| Formula | Case | Method | Remark | Result |
|---|---|---|---|---|
| a-SiO2 (4.1 OH/nm²) | band of the O-H stretch of hydrogen-bonded OH bonded to Si (one mode per cell) at the reacting site before the step O-H* + O-HfBr3* → (O)2HfBr2* + HBr (earlier: HfBr4 binds at O-H and loses Br as HBr), 1.5 nm² supercell | rev-vdW-DF2 | one small patch, and a learned potential made the glass | bond length averaged over the stretching bonds 0.988 Å |
| F-terminated monoclinic HfO2(001) (7.6 bridging F/nm²) | N atom (bonded to N and O) of intact adsorbed N2O, coverage 0.95 × 10¹⁴ cm⁻² | r2SCAN ΔSCF on r2SCAN+rVV10 geometries | not checked against measurements; one of several forms of this termination; the surface is metastable, as it has a lower form | initial-state part of the N 1s shift (relative to N bonded to N and O in gaseous N2O) 1.09 eV |